First-principles data

MACE-MPA-0 (machine-learned potential) run on La4Pt4Sb3As (Imm2) finished: cell volume per atom = 25.3 Å^3/atom
DFT (LDA) run on C2N2 (Pbca), at 4 GPa finished: calculated smallest direct gap = 3.991 eV
hybrid DFT (HSE06) run on Zr2N2Se (P-3m1) finished: calculated Eg = 1.16 eV
PET-OMAD-S (machine-learned potential) run on Al3GaP2N2 (I4/mmm) finished: Γ-point frequency of the computational cell's topmost phonon branch = 511.7 cm⁻¹
Stillinger-Weber (force field) run on Cd4ZnSTe4 (R3m) finished: lowest ω_opt(Γ) (< 0 if imaginary) = 31.41 cm⁻¹
PET-OMat-S (machine-learned potential) run on CaPb2MoO6 (C2/m) finished: GH = 36.85 GPa, E_VRH = 98.14 GPa, Poisson's ratio from the Hill-averaged bulk and shear moduli = 0.332, polycrystalline longitudinal elastic wave velocity vl = 4.458 km s⁻¹, transverse sound velocity vt of the polycrystalline aggregate = 2.238 km s⁻¹, θD from the mean sound velocity = 305.8 K
rigid-ion Morse (force field) run on SrCaO2 (I4_1/amd) (remark: without LO-TO splitting) finished: highest optical phonon frequency at Γ = 478 cm⁻¹
hybrid DFT (HSE06) run on NbAuB (P-62m), cell parameters taken from NbNiB finished: calculated Eg = 0.00 eV
hybrid DFT (HSE06) run on MoFe3Si2 (P4/mmm), +1.6% axial strain in the [001] direction finished: cell volume per atom = 10.9 Å^3/atom
PET-MAD-S 1.6 (machine-learned potential) run on Ta3NbAs2P2 (Cm) finished: transverse sound velocity vt of the polycrystalline aggregate = 3.096 km s⁻¹, θD from the mean sound velocity = 400.8 K
HSE12 run on Cu4SnGeS6 (Cm) finished: calculated Eg = 1.08 eV
AM05 run on LaCu2Ga3 (P6/mmm) finished: lowest ω_opt(Γ) (< 0 if imaginary) = 84.00 cm⁻¹